{"formula": "BeCdSeTe", "sg": "I212121", "xc": "optPBE-vdW", "enthalpy of formation [eV/atom]": -0.5}
{"formula": "Ba2SrNa", "sg": "F-43m", "xc": "AM05+SOC", "enthalpy of formation [eV/atom]": 0.1}
{"formula": "Cs2CdBr", "sg": "Cmcm", "xc": "PBEsol", "enthalpy of formation [eV/atom]": -0.9}
{"formula": "Pd3PtSi8", "sg": "Pm-3m", "xc": "PBEsol", "enthalpy of formation [eV/atom]": -0.3}
{"formula": "Sc2NiSb", "sg": "Amm2", "xc": "OFR2", "enthalpy of formation [eV/atom]": -0.7}
{"formula": "Zn2PSe4", "sg": "I-42m", "xc": "r2SCAN+rVV10+SOC", "enthalpy of formation [eV/atom]": -0.3}
{"formula": "In4AlN5", "sg": "I-4m2", "xc": "r2SCAN+D3(BJ)-ATM", "remark": "doubtful: it includes the strain energy of another functional's geometry", "enthalpy of formation [eV/atom]": -0.4}
{"formula": "MgMoBr6", "sg": "R-3", "xc": "optB88-vdW", "enthalpy of formation [eV/atom]": -1.2}
{"formula": "AuCu2Sn", "sg": "Amm2", "xc": "PBEsol", "enthalpy of formation [eV/atom]": 0.0}
{"formula": "TeP2O6F2", "sg": "P-3", "xc": "PBEsol+D3(BJ)", "remark": "doubtful: it includes the strain energy of another functional's geometry", "enthalpy of formation [eV/atom]": -2.0}
{"formula": "IrCuAl4", "sg": "R-3m", "xc": "MACE-MPA-0 (machine-learned potential)", "enthalpy of formation [eV/atom]": -0.5}
{"formula": "Co2Al2GaSi", "sg": "Imma", "xc": "LDA", "remark": "doubtful: it includes the strain energy of another functional's geometry", "enthalpy of formation [eV/atom]": -0.4}
{"formula": "FeIn", "sg": "Pm-3m", "xc": "HSE06", "enthalpy of formation [eV/atom]": 0.4}
{"formula": "Rh7Al", "sg": "Fm-3m", "xc": "PBEsol", "enthalpy of formation [eV/atom]": -0.3}
{"formula": "ZnGePAs", "sg": "Cc", "xc": "PBEsol", "enthalpy of formation [eV/atom]": -0.2}
{"formula": "GeSnSSe", "sg": "R-3m", "xc": "PBEsol", "enthalpy of formation [eV/atom]": -0.3}
{"formula": "LaTi2Ga2", "sg": "I4/mmm", "xc": "r2SCAN", "enthalpy of formation [eV/atom]": -0.5}
{"formula": "Sc8In", "sg": "I4/mmm", "xc": "rev-vdW-DF2", "remark": "doubtful: it includes the strain energy of another functional's geometry", "enthalpy of formation [eV/atom]": -0.1}
{"formula": "Ga3B2P5", "sg": "R3m", "xc": "PBEsol", "enthalpy of formation [eV/atom]": -0.2}
{"formula": "Ti2Sn", "sg": "I4/mmm", "xc": "optB88-vdW", "enthalpy of formation [eV/atom]": -0.3}
{"formula": "Rb2MgCdAs2", "sg": "P-4m2", "xc": "LDA", "enthalpy of formation [eV/atom]": -0.6}
{"formula": "InYSn2", "sg": "P4/mmm", "xc": "SCAN", "enthalpy of formation [eV/atom]": -0.5}
{"formula": "CsRbSe", "sg": "F-43m", "xc": "HSE06", "enthalpy of formation [eV/atom]": -1.2}
{"formula": "ZrTiIr", "sg": "Imma", "xc": "vdW-DF2", "remark": "doubtful: it includes the strain energy of another functional's geometry", "enthalpy of formation [eV/atom]": -0.7}